Within DFT-PBEsol, platinum [R-3m] is found to have a resistivity from phonons at 300 K (in the basal plane) of 13.38 μΩ cm, a resistivity from phonons at 300 K (along c) of 20.74 μΩ cm, an electron-phonon coupling constant λ of 0.692 and an electrons' mean free path at 300 K of 3.612 nm. When Pt (Fm-3m) is measured, the resistivity is 9.83 μΩ cm (annealed) and the electron–phonon coupling constant is 0.6 (empirical, from tunnelling, Tc and specific heat). When Pt (phase not stated) is measured, the resistivity is 10.5 μΩ cm (pure, room temperature implied).

Within hybrid DFT (HSE06), PtBaSe [P6₃/mmc] is found to have a calculated band gap of 0.00 eV.

ZnV₃ [Pm-3n] was studied in DFT-PBEsol, where its density equals 6.971 g/cm³, its mean distance to the nearest neighbour equals 2.420 Å, its lattice constant a equals 4.702 Å and its mean distance from the Zn site to its 12 nearest neighbours equals 2.628 Å.

AlIn₃ScN₅ [R3m] was studied in SevenNet-l3i5 (machine-learned potential), where its shear modulus (Hill average) equals 50.83 GPa, its Young's modulus (Hill average) equals 135.6 GPa, its elastic constant C11 equals 225.1 GPa, its elastic constant C12 equals 105.3 GPa, its elastic constant C13 equals 80.71 GPa and its elastic constant C33 equals 243.6 GPa.